Calculated properties

When N on O's site next to interstitial H in θ-Al2O3 (C2/m) (charge 0, at a 3-fold site of O, Cs symmetry) is calculated with r2SCAN meta-GGA, the bond length H-N (at the defect) is 1.011 Å, the distance H···O (to the nearest acceptor that the defect's H faces) is 2.221 Å and the net spin moment is 0 μB.
We ran HSE06 at r²SCAN's lattice on a vacancy of B next to interstitial H in BN (F-43m) (charge -2, C3v symmetry) and found that its bond length H-N (at the defect) is 1.052 Å and its distance H···N (to the nearest acceptor that the defect's H faces) is 1.958 Å.